OH-terminated amorphous HfO2 (6.7 OH nm⁻²), Si atom (in a molecule with no bond to the surface; bonded to N and 3 C; one of 2 alike) of intact adsorbed SiMe3(NHSiMe3), θ = 0.84 nm⁻²
functional: r2SCAN on r2SCAN+rVV10 geometries
remark: one small patch, and a learned potential made the glass
Bader charge of Si (ground state): 2.86 e
Bader charge of Si (with the core hole, counting its charge): 2.18 e
adsorbate's gain of Bader electrons with the core hole (which overstates the charge transfer): 0.07